Task: estimate the r2SCAN result for the (010) PtNiGe2 surface (Pmc21) (12.1 Å film) (remark: doubtful: it includes the strain energy of another functional's geometry).
Answer: E_surf 1.8 J m⁻²

Experiment gives AlN (P63mc) a = 3.112 Å (wurtzite, 300 K) and a density of 3.26 g/cm³ (hexagonal, theoretical).
Task: estimate the PBE result for wurtzite AlN (P63mc).
Answer: length of lattice vector a 3.136 Å, cell length c 5.028 Å, density 3.179 g/cc, ⟨dNN⟩ 1.906 Å and avg. distance from Al to its 4 NNs 1.909 Å

Task: estimate the SevenNet-0+D3(BJ) (machine-learned potential) result for a freestanding sheet of CdZnP2S6 (C2) (2 layers).
Answer: cleavage energy Ecl 0.3 J m⁻²

Task: estimate the r2SCAN+rVV10 result for SnGeO2 (P4mm).
Answer: volume per atom 15 Å3/atom